Computed values

Task: estimate the PET-OMAD-S (machine-learned potential) result for AlHg2 (#11).
Answer: volume 21 Å³/atom

Task: estimate the PET-OMAD-S (machine-learned potential) result for K3NbS4 (I-43m).
Answer: lowest optical phonon at the zone centre (negative if imaginary) 51.46 cm⁻¹